Simulation summary

Mn on Ga's site in InGaZnO4 (space group P2/m) (Ga and Zn ordered in rows, charge +1, spin 3/2, about Cs symmetry, nucleus: In with 6 O at 2.13 to 2.26 Å, 3.62 Å from the atom with the most spin, mean of 2 alike) was studied in hybrid DFT (HSE06) (remark: the isotropic part lacks core polarization), where its Fermi contact hyperfine parameter a of ¹¹⁵In equals 9.18 MHz and its ¹¹⁵In anisotropic HF coupling A_aniso (A∥ = A_iso + 2A_aniso) equals 0.92 MHz. Within hybrid DFT (HSE06), a Zn_In center in bixbyite In2O3 (charge 0, spin 1/2, on the In site with 6 O at a mean 2.19 Å, about C2 symmetry, nucleus: In with 6 O at 2.12 to 2.42 Å, 2.42 Å from the atom with the most spin, mean of 2 alike) (remark: a lower, rearranged state exists; the isotropic part lacks core polarization) is found to have a Fermi contact hyperfine parameter a of ¹¹⁵In of -161 MHz and a ¹¹⁵In anisotropic HF coupling A_aniso (A∥ = A_iso + 2A_aniso) of 1.99 MHz.